Calculated properties

| Compound | Symmetry | System | Theory | Remark | Result |
|---|---|---|---|---|---|
| bixbyite In2O3 | Ia-3 | Zn on In's site next to interstitial H, charge 0, C1 symmetry, atom: the defect's H, with 1 O as neighbours | r2SCAN | - | Einstein frequency along the stiffest axis (all other atoms fixed) 2771 cm-1; ν̃_E (intermediate-stiffness axis, all other atoms fixed) 1118 cm-1; ν̃_E (softest axis, all other atoms fixed) 967 cm-1 |
| Cu native-oxide surrogate, Cu2O(100) with 5.6 bridging OH per square nanometer | - | HfI4 adsorbed, 1.43 nm² cell | optB88-vdW//r2SCAN+rVV10 | not checked against measurements; includes a rearrangement of the surface | adsorption energy of the intact molecule, negative when bound -1.76 eV |
| Si3N4/Al0.25Ga0.75N stack with interfaces on the polar Al0.25Ga0.75N faces | - | Si atom (bonded to 3 N at 1.81 to 1.83 Å and 1 Si at 2.44 Å; 1.8 Å from the defect's centre; 1.2 Å into the amorphous Si3N4 from the interface at the N face (000-1) of Al0.25Ga0.75N) at an N vacancy (charge -1; 1.8 Å into the amorphous Si3N4 from the interface at the N face (000-1) of Al0.25Ga0.75N) in a stack | PBEsol ΔSCF on HSE06 geometries | atoms' shifts narrowly missed their lab check; one small model of the interface; the frozen core made Si's shifts 12% too large in test molecules | ΔEB(Si 2p) relative to the same atom in the defect-free system -1.11 eV; initial-state component of the Si 2p CLS vs. the same atom in the defect-free cell -0.77 eV; Si 2p ΔBE, final-state part (with defect minus without, same atom) -0.34 eV |
| InAs (F-43m) with Si on 3.12% of the In sites (5.6×10²⁰ cm⁻³) | - | periodic array of neutral dopants, at the undoped r2SCAN+rVV10 lattice, no spin-orbit coupling | r2SCAN | not checked against measurements | calculated EC − EV of the undoped host 0.128 eV |
| 4H-SiC | - | Be(C), on the quasi-cubic site of C, net spin 2 μB at charge 0 and 1 μB at charge -1 | HSE06 + one-dimensional multiphonon theory | the same atoms are lower as another defect; the spin is unsure; the carrier changes its orbital on the way; from an extrapolated curve; other routes probably dominate; such values missed their lab check badly, and real capture can be far faster | hole capture cross section by direct multiphonon emission at 150 K for the defect in charge state -1 1.8e-19 cm²; hole capture cross section by direct multiphonon emission at 450 K for the defect in charge state -1 5.1e-19 cm²; direct multiphonon hole capture coefficient at 300 K for the defect in charge state -1 2e-12 cm³/s; Ea of the hole-capture cross-section σp(T) around 300 K (initial charge state q = -1) 0.04 eV |
| interstitial H in amorphous In-Zn oxide (In:Zn = 1:3) | - | charge -1, as a hydroxyl whose O is bonded to Zn at 2.07 Å, Zn at 2.17 Å, In at 2.21 Å, with the next O 1.98 Å from H | r2SCAN | a learned potential made the glass; this method's wavenumbers just missed their lab check | harmonic O-H stretching frequency 3393 cm-1; O–H bond distance 0.982 angstrom; Bader charge on H 0.57 e |
| adjacent C_B + H_ads pair in freestanding 1L h-BN | - | - | rev-vdW-DF2 | the electrons may not be bound; the conduction band edge is a weakly bound state; such values missed their lab check | (−1/0) level's depth below the conduction band minimum -0.99 eV |
| cubic SrTiO3 | Pm-3m | Fe on Sr's site | DD-RSH-CAM | this method missed its lab check | most positive stable charge state 2 e; lowest stable charge state q -2 e |
| gaseous W(CO)5(NH3) | - | name: amminepentacarbonyltungsten | ωB97X-D3(BJ) | - | shortest W–C bond length (central atom to ligand) 1.984 angstrom; center-to-ligand d_max(W–C) 2.056 angstrom; R_W–N 2.344 angstrom; minimum bond angle θ(C–W–C) 89 °; ∠(C–W–C)_max 178 °; narrowest C–W–N angle 91 ° |
| cubic diamond (C) | - | Mg(C), charge -2, no free-carrier scattering, 1e20 defects/cm³ | HSE06 (partly with r2SCAN force constants) + T-matrix and Boltzmann transport | the same calculation in r2SCAN missed its lab check on dopants that give free carriers; from a small supercell, whose images affect the defect strongly | average defect scattering rate of 4 THz phonons from the force-constant difference alone 0.44 ns⁻¹; average defect scattering rate of 6 THz phonons from the force-constant difference alone 2.6 ns⁻¹; average defect scattering rate of 8 THz phonons from the force-constant difference alone 11 ns⁻¹; average defect scattering rate of 12 THz phonons from the force-constant difference alone 340 ns⁻¹; average defect scattering rate of 16 THz phonons from the force-constant difference alone 180 ns⁻¹; average defect scattering rate of 24 THz phonons from the force-constant difference alone 120 ns⁻¹ |
| In-Ga-O in the amorphous phase (In:Ga at. ratio 3:1) | - | In atom (bonded to 6 O; 2.88 Å from the defect) at interstitial H (charge -1; as a hydroxyl; nearest metals In at 2.4 Å, In at 2.5 Å, In at 2.6 Å, Ga at 2.9 Å and In at 2.9 Å) | HSE06 on r2SCAN geometries | such values missed their lab check, which had only other elements; a learned potential made the glass; it may ionize in a larger cell; metals trap two of the electrons, and in HSE06 such forms are almost never as stable as charge +1 | ¹¹⁵In NQCC (C_Q) 127 MHz |
| (2×1)-reconstructed Si0.5Ge0.5(100) surface with each dimer atom terminated by one fluorine atom | - | etch step (*GeF)(*Si)2SiF + HF(g) → (*GeF)(*Si)SiF2 + *SiH (HF breaking the Si-Si back bond), at the Si that starts bonded to F at 1.60, Si at 2.35, Si at 2.36 and Ge at 2.47 Å, whose 2.36 Å bond breaks, 1.22 nm² cell | r2SCAN+rVV10 | one random arrangement of the alloy | ΔZPE‡ (relative to the adsorbed state) -0.11 eV; transition-state ZPVE relative to that of the separated reactants -0.03 eV; zero-point energy correction to the adsorption energy prior to reaction 0.07 eV; zero-point term in the energy of reaction, referenced to the separated reactants 0.02 eV |
| gaseous GaMe2(NMe2) | - | name: (dimethylamido)dimethylgallium | ωB97M-V//ωB97X-D3(BJ) | not checked against measurements | adiabatic ionization energy 7.42 eV |
| Ga-Zn-O in the amorphous phase (Ga:Zn at. ratio 2:1) | - | Zn atom (bonded to 5 O at 2.00 to 2.15 Å), defect-free, quenched sample 1 | LAK on r2SCAN geometries | such values missed their lab check; a learned potential made the glass | electric quadrupole interaction constant C_Q(⁶⁷Zn) 15.9 MHz |
| unpassivated clean InP(110) surface | - | reaction Be (adatom) + In (top layer) → Be (top layer) + In (adatom) (an adatom's exchange into the top layer), 1.47 nm² cell | HSE06-D3(BJ)//r2SCAN+rVV10 | not checked against measurements | reaction barrier 0.43 eV; reverse barrier 1.75 eV |
| ZB InAs | - | F(As), neutral, F relaxed off the site, like an interstitial beside a vacancy, 1e20 defects/cm³ | HSE06 (partly with r2SCAN force constants) + T-matrix and Boltzmann transport | the same calculation in r2SCAN missed its lab check; rough, as a distortion around the defect is nearly unstable | average phonon-defect scattering rate at 0.5 THz due to the mass difference only 0.013 ns⁻¹; average phonon-defect scattering rate at 1 THz due to the mass difference only 0.25 ns⁻¹; average phonon-defect scattering rate at 1.5 THz due to the mass difference only 2.6 ns⁻¹; average phonon-defect scattering rate at 2 THz due to the mass difference only 7.8 ns⁻¹ |